Simulation summary

P63/mmc Ru(0001) on P21 Te2O5(100), fit 2 by r²SCAN+rVV10 with HSE06 band edges (remark: this method failed a lab check: a barrier's change between two metals on one substrate) → n-SBH 0.892 eV, p-SBH 2.44 eV
TiO<sub>2</sub>(110) (P4<sub>2</sub>/mnm)/orthorhombic SrGa<sub>2</sub>Te<sub>4</sub>(010) interface by r²SCAN+rVV10 with HSE06 band edges → VBO (TiO<sub>2</sub> relative to SrGa<sub>2</sub>Te<sub>4</sub>) -2.97 eV, CBO (TiO<sub>2</sub> relative to SrGa<sub>2</sub>Te<sub>4</sub>) -0.445 eV
hexagonal WSe<sub>2</sub>(0001) covered by orthorhombic Ca<sub>3</sub>SiO(110) by r²SCAN+rVV10 → work of separation 0.555 J/m², closest atomic contact across the interface 3.01 Å, interface dipole potential step ΔV -1.29 eV
orthorhombic YAlO<sub>3</sub>(001) covered by tetragonal MnIr(112) by r²SCAN+rVV10 → closest atomic contact across the interface 1.86 Å, interface dipole potential step ΔV -0.0536 eV
rock-salt MgO(100) covered by MoSi2-type TaNi<sub>2</sub>(001) by r²SCAN+rVV10 → closest atomic contact across the interface 2.10 Å, interface dipole potential step ΔV 2.38 eV
Fm-3m TiN(100) on R-3m Bi2Te2Se(0001) by r²SCAN+rVV10 → closest atomic contact across the interface 3.10 Å, interface dipole potential step ΔV -1.25 eV
orthorhombic YF<sub>3</sub>(010) covered by orthorhombic KAs(001) by r²SCAN+rVV10 → work of separation 0.267 J/m², closest atomic contact across the interface 2.56 Å, interface dipole potential step ΔV -0.739 eV
M-LiTa<sub>3</sub>O<sub>8</sub>(110) covered by cubic Nb<sub>3</sub>Pt(110) by r²SCAN+rVV10 (remark: this method failed a lab check: work of separation) → work of separation 2.58 J/m²
Fe(110)–1L phosphorene interface by r²SCAN+rVV10 (remark: the sheet didn't stay whole) → work per unit area to rigidly separate the interface 3.86 J/m², height of the monolayer above the substrate surface 1.78 Å, WF of the contact 5.06 eV, ΔE<sub>vac</sub> on adding the sheet -0.564 eV
Pm-3m VTc(110) on F-43m InP(110) by r²SCAN+rVV10 (remark: this method failed a lab check: work of separation) → work of separation 2.81 J/m²
tetragonal BaMoO<sub>4</sub>(001)/cubic Ge(100) interface by r²SCAN+rVV10 with HSE06 band edges → VBO (BaMoO<sub>4</sub> relative to Ge) -4.82 eV, CBO (BaMoO<sub>4</sub> relative to Ge) 0.0342 eV
tetragonal MoSi<sub>2</sub>(001) covered by hexagonal Pt<sub>2</sub>Ge(10-10) by r²SCAN+rVV10 → work of separation 3.77 J/m², closest atomic contact across the interface 2.24 Å, contact potential V<sub>c</sub> 0.669 eV
trigonal CaMg<sub>2</sub>As<sub>2</sub>(0001) covered by hexagonal MoN(11-20) by r²SCAN+rVV10 (remark: this method failed a lab check: work of separation) → work of separation 1.83 J/m²
P4/mmm FePt(100) on Fd-3m La2Hf2O7(110) by r²SCAN+rVV10 (remark: this method failed a lab check: work of separation) → work of separation 1.02 J/m²
Bi<sub>2</sub>Se<sub>3</sub>/SiH van der Waals heterostructure by r²SCAN+rVV10 with HSE06 band edges (remark: this method failed a lab check: barrier for holes) → VBO (SiH relative to Bi<sub>2</sub>Se<sub>3</sub>) 0.768 eV
Mo<sub>3</sub>Si/InAs(110) interface by DFT (r2SCAN) → specific interfacial energy 1.72 J/m²
rock-salt MgO(100) covered by monoclinic TaSb<sub>2</sub>(20-1) by r²SCAN+rVV10 (remark: this method failed a lab check: work of separation) → work of separation 0.411 J/m²
cubic BN(110)/trigonal Tm<sub>2</sub>O<sub>2</sub>S(0001) interface by r²SCAN+rVV10 with HSE06 band edges (remark: 4f levels left out) → VBO (BN relative to Tm<sub>2</sub>O<sub>2</sub>S) -0.739 eV, CBO (BN relative to Tm<sub>2</sub>O<sub>2</sub>S) 0.921 eV
P-3m1 PtSe2(0001) on R-3m LiCoO2(0001) by r²SCAN+rVV10 with HSE06 band edges (remark: this method failed a lab check: a barrier's change between two metals on one substrate) → n-SBH 2.51 eV, p-SBH 1.75 eV
orthorhombic B1 Pd2 (space group No. 58) by DFT (r2SCAN) → G 49 GPa, Young modulus 136 GPa
NiAl(110) on MgAl2O4(001) (spinel structure) by r²SCAN+rVV10 → interfacial spacing d 2.63 Å
In<sub>0.5625</sub>Al<sub>0.4375</sub>P/Al<sub>0.25</sub>Ga<sub>0.75</sub>As<sub>0.8125</sub>P<sub>0.1875</sub> interface, pseudomorphic on GaAs(001) by HSE06 + spin-orbit coupling → CBO (Al<sub>0.25</sub>Ga<sub>0.75</sub>As<sub>0.8125</sub>P<sub>0.1875</sub> relative to In<sub>0.5625</sub>Al<sub>0.4375</sub>P) 0.0633 eV, VBO (In<sub>0.5625</sub>Al<sub>0.4375</sub>P relative to Al<sub>0.25</sub>Ga<sub>0.75</sub>As<sub>0.8125</sub>P<sub>0.1875</sub>) -0.499 eV, calculated band gap of In<sub>0.5625</sub>Al<sub>0.4375</sub>P 2.20 eV, calculated band gap of Al<sub>0.25</sub>Ga<sub>0.75</sub>As<sub>0.8125</sub>P<sub>0.1875</sub> 1.77 eV
Fd-3m C(110) on F-43m LuNiSb(110) by r²SCAN+rVV10 → closest atomic contact across the interface 2.07 Å
MoSi<sub>2</sub>N<sub>4</sub>/arsenene van der Waals heterostructure by r²SCAN+rVV10 with HSE06 band edges → CBO (MoSi<sub>2</sub>N<sub>4</sub> relative to arsenene) -0.0664 eV
rhombohedral CdCl<sub>2</sub>(0001)/rhombohedral MgCN<sub>2</sub>(01-12) interface by r²SCAN+rVV10 with HSE06 band edges → VBO (CdCl<sub>2</sub> relative to MgCN<sub>2</sub>) -3.01 eV, CBO (CdCl<sub>2</sub> relative to MgCN<sub>2</sub>) -3.18 eV
tetragonal B2 Ge1 Ir5 Mg2 (space group No. 127) by DFT (r2SCAN) → crystallographic density D<sub>x</sub> 14.19 g/cm3, ΔE vs. competing phases -77 meV atom⁻¹, E<sub>coh</sub> per atom 6.08 eV atom⁻¹, D(E<sub>F</sub>) 0.12 per eV per atom
Fd-3m ZrMo2(111) on Fd-3m HfMo2(111) by r²SCAN+rVV10 → work of separation 6.65 J/m², closest atomic contact across the interface 2.66 Å, contact potential V<sub>c</sub> 1.04 eV
Ag(111) on Sc<sub>2</sub>O<sub>3</sub>(110) by r²SCAN+rVV10 → interfacial spacing d 2.28 Å
rhombohedral chromium borate (space group No. 167) by DFT (r2SCAN) → formation energy -2.5 eV atom⁻¹
Sb<sub>3</sub>W gate electrode on amorphous HfSiO<sub>4</sub> by r²SCAN with HSE06 band edges (remark: a learned potential made the glass; doubtful) → p-SBH 4.12 eV
Pr2BiO2 (space group I4/mmm), (101) surface by DFT (r2SCAN) → work function φ 3.8 eV
Ti(0001) on LaOCl(001) by r²SCAN+rVV10 (remark: this method failed a lab check: a work of adhesion's change between two substrates) → work of separation 1.03 J/m², W<sub>ad</sub> (capped at 2γ_metal) 1.03 J/m², contact angle 125 degrees